ZnBi2SnO6 (space group R3); MACE-MPA-0 (machine-learned potential); elastic constant C44 18.80 GPa; Poisson's ratio (Hill average) 0.405; longitudinal speed of sound in a polycrystal 3.495 km/s; transverse speed of sound in a polycrystal 1.397 km/s; elastic Debye temperature 195.4 K
ZnSe (zinc(II) selenide) (space group P6₃mc), constrained to the ZnS lattice; LDA (VWN); calculated band gap 1.59 eV; vs lab value: unstrained ZnSe (wurtzite, P63mc): band gap = 2.8 eV
Nb₄Ta₃N₇ (space group I4/mmm), (001) in-plane biaxial strain of -1%; MACE-MPA-0 (machine-learned potential); volume 10.9 Å³ per atom
Nb₂Ti₂ZrN₅ (space group Imm2); PET-OMat-S (machine-learned potential); lowest optical phonon at the zone centre (negative if imaginary) -93.77 cm⁻¹